Simulation summary

(Mg + Ta)-doped rutile TiO<sub>2</sub> (16-f.u. cell, Ti sites substituted with 1 Mg and 2 Ta), lowest-energy configuration found, relaxed to zero stress, space group Cm, parent rutile axes with a ≤ b
functional: PBEsol on r2SCAN+rVV10 geometries
remark: not checked against measurements; the rutile cell can't hold a distortion that may lower it
average BEC of Mg along a: 2.48 e
bb component of the Born effective charge tensor averaged over Mg sites: 2.48 e
mean Mg Born charge Z* parallel to the c axis: 2.53 e
average BEC of O along a: -2.99 e
bb component of the Born effective charge tensor averaged over O sites: -2.99 e
mean O Born charge Z* parallel to the c axis: -3.61 e

Be-doped rock-salt MgO (1 Be replacing Mg in 16 formula units), (001) film clamped to the lattice of NbN, space group Cm, pseudocubic axes a ≤ b
functional: PBEsol on r2SCAN+rVV10 geometries
remark: not checked against measurements
average BEC of Mg along a: 2.01 e
bb component of the Born effective charge tensor averaged over Mg sites: 2.01 e
mean Mg Born charge Z* parallel to the c axis: 1.94 e
average BEC of Be along a: 1.86 e
bb component of the Born effective charge tensor averaged over Be sites: 1.86 e
mean Be Born charge Z* parallel to the c axis: 2.06 e

a (111) superlattice of rock-salt MgO and BeO, 3 and 1 cation planes in turn, stress-free, space group C2/m, pseudocubic axes a ≤ b ≤ c
functional: PBEsol on r2SCAN+rVV10 geometries
remark: not checked against measurements; the rock-salt cell is probably only metastable
average BEC of Mg along a: 1.97 e
bb component of the Born effective charge tensor averaged over Mg sites: 1.99 e
mean Mg Born charge Z* parallel to the c axis: 1.99 e
average BEC of Be along a: 1.68 e
bb component of the Born effective charge tensor averaged over Be sites: 1.82 e
mean Be Born charge Z* parallel to the c axis: 1.82 e

Be-doped rock-salt MgO (1 Be replacing Mg in 16 formula units), (111) film at +1% biaxial strain, space group Cm, pseudocubic axes a ≤ b ≤ c
functional: PBEsol on r2SCAN+rVV10 geometries
remark: not checked against measurements
average BEC of Mg along a: 1.97 e
bb component of the Born effective charge tensor averaged over Mg sites: 1.97 e
mean Mg Born charge Z* parallel to the c axis: 1.97 e
average BEC of Be along a: 2.00 e
bb component of the Born effective charge tensor averaged over Be sites: 2.01 e
mean Be Born charge Z* parallel to the c axis: 2.01 e

a (110) superlattice of rock-salt MgO and CaO, 1 and 1 cation planes in turn, stress-free, space group P4/mmm, pseudocubic axes a ≤ b
functional: PBEsol on r2SCAN+rVV10 geometries
remark: not checked against measurements
average BEC of Mg along a: 2.08 e
bb component of the Born effective charge tensor averaged over Mg sites: 2.08 e
mean Mg Born charge Z* parallel to the c axis: 2.14 e
average BEC of Ca along a: 2.36 e
bb component of the Born effective charge tensor averaged over Ca sites: 2.36 e
mean Ca Born charge Z* parallel to the c axis: 2.27 e

rocksalt-structured MgO/BeO superlattice with (110) interfaces, 2/1 cation-layer repeat, stress σ = 0, SG P21/m, axes a<sub>pc</sub> ≤ b<sub>pc</sub>
functional: PBEsol on r2SCAN+rVV10 geometries
remark: not checked against measurements
average BEC of Mg along a: 1.99 e
bb component of the Born effective charge tensor averaged over Mg sites: 1.99 e
mean Mg Born charge Z* parallel to the c axis: 2.03 e
average BEC of Be along a: 1.80 e
bb component of the Born effective charge tensor averaged over Be sites: 1.80 e
mean Be Born charge Z* parallel to the c axis: 1.66 e